{"compound": "α-cristobalite SiO2(101) surface with 4.9 single silanol groups/nm²", "system": "reaction O-W(NtBu)2(NMe2)* + NH3 → O-W(NtBu)(NH2)(NHtBu)(NMe2)* (addition across a double bond; following O-H* + W(NtBu)2(NMe2)2 → O-W(NtBu)2(NMe2)* + HNMe2; the grafted W is bonded to one O of the surface), calculated in a cell of 1.63 square nanometers", "method": "transition-state theory on rev-vdW-DF2//r2SCAN+rVV10", "remark": "not checked against measurements", "log10 of the rate of crossing the barrier in s⁻¹ (from the gas at 1 Torr, per free site, 100 °C)": -9.5, "log10 of the rate of crossing the barrier in s⁻¹ (from the gas at 1 Torr, per free site, 200 °C)": -7.1, "log10 of the rate of crossing the barrier in s⁻¹ (from the gas at 1 Torr, per free site, 300 °C)": -5.5, "log10 of the rate of crossing the barrier in s⁻¹ (from the gas at 1 Torr, per free site, 400 °C)": -4.3}
{"compound": "LaF3(0001)", "system": "ligand transfer F* + SiI4 → I* + SiFI3, which hands I to a top La atom (originally bonded to 9 F), simulation cell with a 1.33 nm² cross-section parallel to the surface", "method": "transition-state theory on HSE06-D3(BJ)//r2SCAN+rVV10", "remark": "r2SCAN+rVV10 missed its lab check on barriers; other bonds change too", "log10 of the rate of crossing the barrier in s⁻¹ (from the gas at 1 Torr, per free site, 350 °C)": 4.1, "log10 of the rate constant of crossing the barrier in s⁻¹ (from the adsorbed state, 150 °C)": 6.5, "log10 of the rate constant of crossing the barrier in s⁻¹ (from the adsorbed state, 250 °C)": 7.6, "log10 of the rate constant of crossing the barrier in s⁻¹ (from the adsorbed state, 350 °C)": 8.4}
{"compound": "InP (110) surface, no adsorbates", "system": "etch step SF6(g) → 2 F (each on 1 In) + SF4 (near the surface, with no covalent bond to it) (SF6 breaking its S-F bond), simulation cell with a 1.47 nm² cross-section parallel to the surface", "method": "transition-state theory on rev-vdW-DF2//r2SCAN+rVV10", "remark": "not checked against measurements; a spin crossing wasn't calculated", "log10 of the rate of crossing the barrier in s⁻¹ (from the gas at 1 Torr, per free site, 25 °C)": -2.0, "log10 of the rate of crossing the barrier in s⁻¹ (from the gas at 1 Torr, per free site, 250 °C)": 0.7, "log10 of the rate of crossing the barrier in s⁻¹ (from the gas at 1 Torr, per free site, 600 °C)": 2.3, "log10 of the rate constant of crossing the barrier in s⁻¹ (from the adsorbed state, 25 °C)": 5.3, "log10 of the rate constant of crossing the barrier in s⁻¹ (from the adsorbed state, 250 °C)": 9.0}
{"compound": "H-terminated Ge(001)-(2×1)", "system": "reaction SnH4(g) + H* → SnH3* + H2(g) (exchange with a surface group; the two bonds swap partners) at a surface Ge atom, cell cross-section 2.56 nm² parallel to the surface", "method": "transition-state theory on HSE06-D3(BJ)//r2SCAN+rVV10 with a ωB97M-V cluster correction", "remark": "not checked against measurements", "log10 of the rate of crossing the barrier in s⁻¹ (from the gas at 1 Torr, per free site, 300 °C)": -12.8, "log10 of the rate of crossing the barrier in s⁻¹ (from the gas at 1 Torr, per free site, 400 °C)": -10.4, "log10 of the rate of crossing the barrier in s⁻¹ (from the gas at 1 Torr, per free site, 500 °C)": -8.7, "log10 of the rate constant of crossing the barrier in s⁻¹ (from the adsorbed state, 300 °C)": -5.9, "log10 of the rate constant of crossing the barrier in s⁻¹ (from the adsorbed state, 400 °C)": -3.3, "log10 of the rate constant of crossing the barrier in s⁻¹ (from the adsorbed state, 500 °C)": -1.3}
{"compound": "H/Si(110) at a coverage of one H on every top-layer Si atom", "system": "etch step (*Si)(*SiH)2SiBr + H2O(g) → (*Si)(*SiH)SiBr(OH) + *SiH2 (H2O breaking the Si-Si chain bond), computational cell spanning 1.25 nm² in the surface plane", "method": "transition-state theory on HSE06-D3(BJ)//r2SCAN+rVV10 with a ωB97M-V cluster correction", "remark": "r2SCAN+rVV10 missed its lab check on barriers", "log10 of the rate of crossing the barrier in s⁻¹ (from the gas at 1 Torr, per free site, 25 °C)": -40.0, "log10 of the rate of crossing the barrier in s⁻¹ (from the gas at 1 Torr, per free site, 250 °C)": -21.8, "log10 of the rate of crossing the barrier in s⁻¹ (from the gas at 1 Torr, per free site, 600 °C)": -11.9, "log10 of the rate constant of crossing the barrier in s⁻¹ (from the adsorbed state, 25 °C)": -34.2, "log10 of the rate constant of crossing the barrier in s⁻¹ (from the adsorbed state, 250 °C)": -15.2}
{"compound": "H-covered 4H-SiC(000-1)", "system": "reaction NH2(g) + H* → NH3(g) (abstraction by a radical) at a surface C atom, 0.98 nm² cell", "method": "transition-state theory on HSE06-D3(BJ)//r2SCAN+rVV10", "remark": "r2SCAN+rVV10 missed its lab check on barriers", "log10 of the rate of crossing the barrier in s⁻¹ (from the gas at 1 Torr, per free site, 1100 °C)": 4.5, "log10 of the rate of crossing the barrier in s⁻¹ (from the gas at 1 Torr, per free site, 1350 °C)": 4.6, "log10 of the rate of crossing the barrier in s⁻¹ (from the gas at 1 Torr, per free site, 1600 °C)": 4.7}
{"compound": "bare (110)-oriented In0.5Ga0.5As substrate", "system": "etch step *Ga + *AsH2 + HBr(g) → *Ga-Br + AsH3(g) (HBr turning AsH2 into AsH3, with its Br going to Ga; once the site has reacted with 2 HBr), computational cell spanning 1.46 nm² in the surface plane", "method": "transition-state theory on HSE06-D3(BJ)//r2SCAN+rVV10", "remark": "not checked against measurements; a lower path may exist; the alloy is an ordered stand-in", "log10 of the rate of crossing the barrier in s⁻¹ (from the gas at 1 Torr, per free site, 25 °C)": 2.7, "log10 of the rate of crossing the barrier in s⁻¹ (from the gas at 1 Torr, per free site, 250 °C)": 2.7, "log10 of the rate of crossing the barrier in s⁻¹ (from the gas at 1 Torr, per free site, 600 °C)": 2.8, "log10 of the rate constant of crossing the barrier in s⁻¹ (from the start of the path, 25 °C)": -0.8, "log10 of the rate constant of crossing the barrier in s⁻¹ (from the start of the path, 250 °C)": 5.2, "log10 of the rate constant of crossing the barrier in s⁻¹ (from the start of the path, 600 °C)": 8.4}
{"compound": "H-covered (000-1) surface of InN", "system": "reaction NH2(g) + H* → NH3(g) (abstraction by a radical) at a surface N atom, θ(H) = 3/4, in-plane cell area 1.30 nm²", "method": "transition-state theory on RPBE//r2SCAN+rVV10", "remark": "r2SCAN+rVV10 missed its lab check on barriers; the barrier may be largely the molecule's release from another site", "log10 of the rate of crossing the barrier in s⁻¹ (from the gas at 1 Torr, per free site, 400 °C)": 2.5, "log10 of the rate of crossing the barrier in s⁻¹ (from the gas at 1 Torr, per free site, 550 °C)": 2.7, "log10 of the rate of crossing the barrier in s⁻¹ (from the gas at 1 Torr, per free site, 700 °C)": 2.9}
{"compound": "amorphous AlOF", "system": "ligand transfer F* + NbCl5 → Cl* + NbFCl4, which hands Cl to a top Al atom (originally bonded to 4 F and 2 O), 1.39 nm² cell", "method": "transition-state theory on RPBE//r2SCAN+rVV10", "remark": "r2SCAN+rVV10 missed its lab check on barriers; a higher saddle may lie on the way; a lower path may exist; one site of one small amorphous model; the barrier may be largely the molecule's release from another site; the products lie above the transition state; the starting site has a lower form", "log10 of the rate of crossing the barrier in s⁻¹ (from the gas at 1 Torr, per free site, 250 °C)": -12.0, "log10 of the rate of crossing the barrier in s⁻¹ (from the gas at 1 Torr, per free site, 350 °C)": -10.1, "log10 of the rate constant of crossing the barrier in s⁻¹ (from the adsorbed state, 150 °C)": -5.2, "log10 of the rate constant of crossing the barrier in s⁻¹ (from the adsorbed state, 250 °C)": -1.8, "log10 of the rate constant of crossing the barrier in s⁻¹ (from the adsorbed state, 350 °C)": 0.4}
{"compound": "(2×1)-reconstructed Si0.5Ge0.5(100) surface with each dimer atom capped by a single hydrogen atom", "system": "reaction Si-H* + AlCl3 → Si-AlCl2* + HCl (ligand exchange on a hydrogen-ended surface), cell cross-section 1.22 nm² parallel to the surface", "method": "transition-state theory on ωB97M-V//r2SCAN+rVV10 with a CCSD(T) cluster correction", "remark": "not checked against measurements; one random arrangement of the alloy; the products lie above the transition state", "log10 of the rate of crossing the barrier in s⁻¹ (from the gas at 1 Torr, per free site, 100 °C)": -10.3, "log10 of the rate of crossing the barrier in s⁻¹ (from the gas at 1 Torr, per free site, 200 °C)": -7.7, "log10 of the rate of crossing the barrier in s⁻¹ (from the gas at 1 Torr, per free site, 300 °C)": -6.0, "log10 of the rate of crossing the barrier in s⁻¹ (from the gas at 1 Torr, per free site, 400 °C)": -4.7, "log10 of the rate constant of crossing the barrier in s⁻¹ (from the adsorbed state, 100 °C)": -9.1, "log10 of the rate constant of crossing the barrier in s⁻¹ (from the adsorbed state, 200 °C)": -4.4}
{"compound": "diamond(100)-(2×1), with one F on each dimer atom", "system": "etch step (*C)2CF2 + H(g) → (*C)CHF2 + *C• (H• breaking the C-C back bond; once the site has reacted with 1 F2), 1.01 nm² cell", "method": "transition-state theory on r2SCAN+rVV10", "remark": "this method missed its lab check on barriers; semilocal DFT tends to lower or remove radicals' barriers", "log10 of the rate of crossing the barrier in s⁻¹ (from the gas at 1 Torr, per free site, 25 °C)": -19.8, "log10 of the rate of crossing the barrier in s⁻¹ (from the gas at 1 Torr, per free site, 250 °C)": -9.2, "log10 of the rate of crossing the barrier in s⁻¹ (from the gas at 1 Torr, per free site, 600 °C)": -3.6}
{"compound": "YF3(010)", "system": "ligand transfer F* + TiCl4 → Cl* + TiFCl3, which hands Cl to a top Y atom (originally bonded to 8 F), simulation cell with a 1.66 nm² cross-section parallel to the surface", "method": "transition-state theory on ωB97M-V//r2SCAN+rVV10", "remark": "r2SCAN+rVV10 missed its lab check on barriers; a higher saddle may lie on the way; a lower path may exist; the products lie above the transition state; the saddle may be that of another motion", "log10 of the rate of crossing the barrier in s⁻¹ (from the gas at 1 Torr, per free site, 250 °C)": 4.0, "log10 of the rate of crossing the barrier in s⁻¹ (from the gas at 1 Torr, per free site, 350 °C)": 3.5, "log10 of the rate constant of crossing the barrier in s⁻¹ (from the adsorbed state, 150 °C)": 4.8, "log10 of the rate constant of crossing the barrier in s⁻¹ (from the adsorbed state, 250 °C)": 6.3, "log10 of the rate constant of crossing the barrier in s⁻¹ (from the adsorbed state, 350 °C)": 7.3}
{"compound": "bare GaAs(111)A(2×2) slab", "system": "reaction Sb(CH3)3(g) → Sb(CH3)2* + CH3* (dissociative adsorption; Sb(CH3)2 goes to the Ga atom and CH3 to the As atom) at two bonded surface atoms (bare Ga and bare As), cell cross-section 1.66 nm² parallel to the surface", "method": "transition-state theory on r2SCAN+rVV10", "remark": "this method missed its lab check on barriers; a structure isn't fully relaxed", "log10 of the rate of crossing the barrier in s⁻¹ (from the gas at 1 Torr, per free site, 400 °C)": -11.9, "log10 of the rate of crossing the barrier in s⁻¹ (from the gas at 1 Torr, per free site, 550 °C)": -9.4, "log10 of the rate of crossing the barrier in s⁻¹ (from the gas at 1 Torr, per free site, 700 °C)": -7.6, "log10 of the rate constant of crossing the barrier in s⁻¹ (from the adsorbed state, 400 °C)": -5.7, "log10 of the rate constant of crossing the barrier in s⁻¹ (from the adsorbed state, 550 °C)": -2.3, "log10 of the rate constant of crossing the barrier in s⁻¹ (from the adsorbed state, 700 °C)": 0.1}
{"compound": "AlSb(110) clean surface", "system": "reaction Sb(CH3)3(g) → Sb(CH3)2* + CH3* (dissociative adsorption; Sb(CH3)2 goes to the Sb atom and CH3 to the Al atom) at two bonded surface atoms (bare Al and bare Sb), cell cross-section 1.61 nm² parallel to the surface", "method": "transition-state theory on HSE06-D3(BJ)//r2SCAN+rVV10", "remark": "r2SCAN+rVV10 missed its lab check on barriers; a higher saddle may lie on the way", "log10 of the rate of crossing the barrier in s⁻¹ (from the gas at 1 Torr, per free site, 400 °C)": -1.5, "log10 of the rate of crossing the barrier in s⁻¹ (from the gas at 1 Torr, per free site, 550 °C)": -0.9, "log10 of the rate of crossing the barrier in s⁻¹ (from the gas at 1 Torr, per free site, 700 °C)": -0.5, "log10 of the rate constant of crossing the barrier in s⁻¹ (from the adsorbed state, 400 °C)": 0.3, "log10 of the rate constant of crossing the barrier in s⁻¹ (from the adsorbed state, 550 °C)": 2.8, "log10 of the rate constant of crossing the barrier in s⁻¹ (from the adsorbed state, 700 °C)": 4.5}
{"compound": "Rh (111) surface, no adsorbates", "system": "etch step CF4(g) → CF3 (on 1 Rh) + F (on 3 Rh) (CF4 breaking its C-F bond), simulation cell with a 0.99 nm² cross-section parallel to the surface", "method": "transition-state theory on RPBE//r2SCAN+rVV10", "remark": "not checked against measurements; its electronic state is in doubt; r2SCAN+rVV10's magnetism here may be an artefact", "log10 of the rate of crossing the barrier in s⁻¹ (from the gas at 1 Torr, per free site, 25 °C)": -34.5, "log10 of the rate of crossing the barrier in s⁻¹ (from the gas at 1 Torr, per free site, 250 °C)": -17.7, "log10 of the rate of crossing the barrier in s⁻¹ (from the gas at 1 Torr, per free site, 600 °C)": -8.5}
{"compound": "GaSb(110) clean surface", "system": "reaction Ga(CH3)3(g) → Ga(CH3)2* + CH3* (dissociative adsorption; Ga(CH3)2 goes to the Sb atom and CH3 to the Ga atom) at two bonded surface atoms (bare Ga and bare Sb), cell cross-section 1.58 nm² parallel to the surface", "method": "transition-state theory on r2SCAN+rVV10", "remark": "this method missed its lab check on barriers", "log10 of the rate of crossing the barrier in s⁻¹ (from the gas at 1 Torr, per free site, 400 °C)": 3.6, "log10 of the rate of crossing the barrier in s⁻¹ (from the gas at 1 Torr, per free site, 550 °C)": 2.8, "log10 of the rate of crossing the barrier in s⁻¹ (from the gas at 1 Torr, per free site, 700 °C)": 2.3, "log10 of the rate constant of crossing the barrier in s⁻¹ (from the adsorbed state, 400 °C)": 10.3, "log10 of the rate constant of crossing the barrier in s⁻¹ (from the adsorbed state, 550 °C)": 10.6, "log10 of the rate constant of crossing the barrier in s⁻¹ (from the adsorbed state, 700 °C)": 10.8}
{"compound": "clean TiO2(110) (rutile)", "system": "ligand transfer O* + COF2 → O-COF* + F*, which hands F to a top Ti atom (originally bonded to 5 O), simulation cell with a 1.15 nm² cross-section parallel to the surface", "method": "transition-state theory on RPBE//r2SCAN+rVV10", "remark": "not checked against measurements; sensitive to the slab's thickness", "log10 of the rate of crossing the barrier in s⁻¹ (from the gas at 1 Torr, per free site, 150 °C)": -12.4, "log10 of the rate of crossing the barrier in s⁻¹ (from the gas at 1 Torr, per free site, 250 °C)": -10.1, "log10 of the rate of crossing the barrier in s⁻¹ (from the gas at 1 Torr, per free site, 350 °C)": -8.6}
{"compound": "β-ZrF4(100) with one additional formula unit of ZrF4", "system": "ligand transfer F* + NbCl5 → Cl* + NbFCl4, which hands Cl to the added Zr atom (originally bonded to 6 F), simulation cell with a 1.54 nm² cross-section parallel to the surface", "method": "transition-state theory on HSE06-D3(BJ)//r2SCAN+rVV10", "remark": "r2SCAN+rVV10 missed its lab check on barriers; a higher saddle may lie on the way; a lower path may exist; the products lie above the transition state", "log10 of the rate of crossing the barrier in s⁻¹ (from the gas at 1 Torr, per free site, 350 °C)": 4.2, "log10 of the rate constant of crossing the barrier in s⁻¹ (from the adsorbed state, 150 °C)": 8.7, "log10 of the rate constant of crossing the barrier in s⁻¹ (from the adsorbed state, 250 °C)": 9.5, "log10 of the rate constant of crossing the barrier in s⁻¹ (from the adsorbed state, 350 °C)": 10.0}
{"compound": "a-InGaZnO4 at a surface coverage of 6.9 OH/nm²", "system": "reaction OH* + EtSH → SEt* + H2O (surface group's replacement), calculated in a cell of 1.16 square nanometers", "method": "transition-state theory on HSE06-D3(BJ)//r2SCAN+rVV10", "remark": "not checked against measurements; one patch of a glass that a learned potential made", "log10 of the rate of crossing the barrier in s⁻¹ (from the gas at 1 Torr, per free site, 300 °C)": 4.3, "log10 of the rate of crossing the barrier in s⁻¹ (from the gas at 1 Torr, per free site, 400 °C)": 3.7, "log10 of the rate constant of crossing the barrier in s⁻¹ (from the adsorbed state, 100 °C)": 9.4, "log10 of the rate constant of crossing the barrier in s⁻¹ (from the adsorbed state, 200 °C)": 10.0, "log10 of the rate constant of crossing the barrier in s⁻¹ (from the adsorbed state, 300 °C)": 10.4, "log10 of the rate constant of crossing the barrier in s⁻¹ (from the adsorbed state, 400 °C)": 10.6}
{"compound": "hydroxylated monoclinic ZrO2(001) slab with 7.5 bridging OH per square nanometre", "system": "etch step *Zr + *OH + HI(g) → *Zr-I + H2O(g) (HI turning OH into H2O), computational cell spanning 1.07 nm² in the surface plane", "method": "transition-state theory on r2SCAN+rVV10", "remark": "not checked against measurements; a barrierless path may exist; the products lie above the transition state", "log10 of the rate of crossing the barrier in s⁻¹ (from the gas at 1 Torr, per free site, 600 °C)": 4.3, "log10 of the rate constant of crossing the barrier in s⁻¹ (from the adsorbed state, 25 °C)": 10.6, "log10 of the rate constant of crossing the barrier in s⁻¹ (from the adsorbed state, 250 °C)": 11.1, "log10 of the rate constant of crossing the barrier in s⁻¹ (from the adsorbed state, 600 °C)": 11.3}
{"compound": "GaAs(110) clean surface", "system": "reaction PH3(g) → PH2* + H* (dissociative adsorption; PH2 goes to the Ga atom and H to the Bi atom) at two bonded surface atoms (bare Ga and bare Bi), cell cross-section 1.35 nm² parallel to the surface", "method": "transition-state theory on r2SCAN+rVV10", "remark": "this method missed its lab check on barriers; a higher saddle may lie on the way", "log10 of the rate of crossing the barrier in s⁻¹ (from the gas at 1 Torr, per free site, 400 °C)": -3.1, "log10 of the rate of crossing the barrier in s⁻¹ (from the gas at 1 Torr, per free site, 550 °C)": -2.0, "log10 of the rate of crossing the barrier in s⁻¹ (from the gas at 1 Torr, per free site, 700 °C)": -1.1, "log10 of the rate constant of crossing the barrier in s⁻¹ (from the adsorbed state, 400 °C)": 1.9, "log10 of the rate constant of crossing the barrier in s⁻¹ (from the adsorbed state, 550 °C)": 3.9, "log10 of the rate constant of crossing the barrier in s⁻¹ (from the adsorbed state, 700 °C)": 5.4}
{"compound": "SnF4(001)", "system": "ligand transfer F* + SiCl3(CH3) → Cl* + SiFCl2(CH3), which hands Cl to a top Sn atom (originally bonded to 6 F), simulation cell with a 1.65 nm² cross-section parallel to the surface", "method": "transition-state theory on HSE06-D3(BJ)//r2SCAN+rVV10", "remark": "r2SCAN+rVV10 missed its lab check on barriers", "log10 of the rate of crossing the barrier in s⁻¹ (from the gas at 1 Torr, per free site, 150 °C)": -7.9, "log10 of the rate of crossing the barrier in s⁻¹ (from the gas at 1 Torr, per free site, 250 °C)": -6.4, "log10 of the rate of crossing the barrier in s⁻¹ (from the gas at 1 Torr, per free site, 350 °C)": -5.4, "log10 of the rate constant of crossing the barrier in s⁻¹ (from the adsorbed state, 150 °C)": 0.3, "log10 of the rate constant of crossing the barrier in s⁻¹ (from the adsorbed state, 250 °C)": 2.4, "log10 of the rate constant of crossing the barrier in s⁻¹ (from the adsorbed state, 350 °C)": 3.9}
{"compound": "bare bixbyite Y2O3(111)", "system": "etch step CH2F2(g) → CH2F (on 1 O and 1 Y) + F (on 3 Y) (CH2F2 breaking its C-F bond), 1.94 nm² cell", "method": "transition-state theory on r2SCAN+rVV10", "remark": "not checked against measurements", "log10 of the rate of crossing the barrier in s⁻¹ (from the gas at 1 Torr, per free site, 250 °C)": -4.2, "log10 of the rate of crossing the barrier in s⁻¹ (from the gas at 1 Torr, per free site, 600 °C)": -1.4, "log10 of the rate constant of crossing the barrier in s⁻¹ (from the adsorbed state, 25 °C)": -12.2, "log10 of the rate constant of crossing the barrier in s⁻¹ (from the adsorbed state, 250 °C)": -1.3, "log10 of the rate constant of crossing the barrier in s⁻¹ (from the adsorbed state, 600 °C)": 4.6}
{"compound": "LaCl3(10-10)", "system": "ligand transfer Cl* + Zn(C2H5)2 → C2H5* + ZnCl(C2H5), which hands C2H5 to a top La atom (originally bonded to 8 Cl), simulation cell with a 1.96 nm² cross-section parallel to the surface", "method": "transition-state theory on r2SCAN+rVV10", "remark": "this method missed its lab check on barriers; a lower path may exist; the products lie above the transition state", "log10 of the rate of crossing the barrier in s⁻¹ (from the gas at 1 Torr, per free site, 150 °C)": -4.7, "log10 of the rate of crossing the barrier in s⁻¹ (from the gas at 1 Torr, per free site, 250 °C)": -3.6, "log10 of the rate of crossing the barrier in s⁻¹ (from the gas at 1 Torr, per free site, 350 °C)": -2.9, "log10 of the rate constant of crossing the barrier in s⁻¹ (from the adsorbed state, 150 °C)": -2.0, "log10 of the rate constant of crossing the barrier in s⁻¹ (from the adsorbed state, 250 °C)": 0.9, "log10 of the rate constant of crossing the barrier in s⁻¹ (from the adsorbed state, 350 °C)": 2.9}
{"compound": "NH2/NH-terminated β-Si3N4(0001) (6.0 and 6.0 nm⁻², respectively)", "system": "reaction N-Zr(NH2)2(NMe2)* + NH3 → N-Zr(NH2)3* + HNMe2 (co-reactant's ligand exchange; following N-H* + Zr(NMe2)4 → N-Zr(NMe2)3* + HNMe2 and then N-Zr(NMe2)3* + NH3 → N-Zr(NH2)(NMe2)2* + HNMe2 and then N-Zr(NH2)(NMe2)2* + NH3 → N-Zr(NH2)2(NMe2)* + HNMe2; the grafted Zr is bonded to one N, one NH and one NH2 of the surface), calculated in a cell of 1.50 square nanometers", "method": "transition-state theory on HSE06-D3(BJ)//r2SCAN+rVV10", "remark": "r2SCAN+rVV10 missed its lab check on barriers; the products lie above the transition state", "log10 of the rate of crossing the barrier in s⁻¹ (from the gas at 1 Torr, per free site, 100 °C)": -0.6, "log10 of the rate of crossing the barrier in s⁻¹ (from the gas at 1 Torr, per free site, 200 °C)": -0.1, "log10 of the rate of crossing the barrier in s⁻¹ (from the gas at 1 Torr, per free site, 300 °C)": 0.3, "log10 of the rate of crossing the barrier in s⁻¹ (from the gas at 1 Torr, per free site, 400 °C)": 0.6, "log10 of the rate constant of crossing the barrier in s⁻¹ (from the adsorbed state, 100 °C)": 1.3, "log10 of the rate constant of crossing the barrier in s⁻¹ (from the adsorbed state, 200 °C)": 3.7}
{"compound": "clean zincblende ZnS(110)", "system": "etch step SF4(g) → F (on 1 Zn) + SF3 (on 1 S and 1 Zn) (SF4 breaking its S-F bond), simulation cell with a 1.22 nm² cross-section parallel to the surface", "method": "transition-state theory on RPBE//r2SCAN+rVV10", "remark": "not checked against measurements", "log10 of the rate of crossing the barrier in s⁻¹ (from the gas at 1 Torr, per free site, 25 °C)": -22.8, "log10 of the rate of crossing the barrier in s⁻¹ (from the gas at 1 Torr, per free site, 250 °C)": -12.5, "log10 of the rate of crossing the barrier in s⁻¹ (from the gas at 1 Torr, per free site, 600 °C)": -6.8}
{"compound": "GaF3(01-12) carrying one additional GaF3 formula unit", "system": "ligand transfer F* + SiCl4 → Cl* + SiFCl3, which hands Cl to the added Ga atom (originally bonded to 6 F), simulation cell with a 2.01 nm² cross-section parallel to the surface", "method": "transition-state theory on HSE06-D3(BJ)//r2SCAN+rVV10", "remark": "r2SCAN+rVV10 missed its lab check on barriers; the barrier may be largely the molecule's release from another site", "log10 of the rate of crossing the barrier in s⁻¹ (from the gas at 1 Torr, per free site, 150 °C)": -1.0, "log10 of the rate of crossing the barrier in s⁻¹ (from the gas at 1 Torr, per free site, 250 °C)": -0.6, "log10 of the rate of crossing the barrier in s⁻¹ (from the gas at 1 Torr, per free site, 350 °C)": -0.2, "log10 of the rate constant of crossing the barrier in s⁻¹ (from the adsorbed state, 150 °C)": 4.0, "log10 of the rate constant of crossing the barrier in s⁻¹ (from the adsorbed state, 250 °C)": 5.6, "log10 of the rate constant of crossing the barrier in s⁻¹ (from the adsorbed state, 350 °C)": 6.7}